Compound & Symmetry & Theory & Result \\
\hline
Sc2MgFe & P4/mmm & r²SCAN & electrons per atom (filled shells, Sc 3d) 2.0; band centre from the Fermi level (filled shells, Sc 3d) -1.32 eV; electrons per atom (filled shells, Fe 3d) 6.9; band centre from the Fermi level (filled shells, Fe 3d) -1.80 eV \\
BaCa3Ir & P63/mmc & r²SCAN & nearest neighbours (Ca–Ir) 2.79 Å; nearest neighbours (Ba–Ca) 4.07 Å \\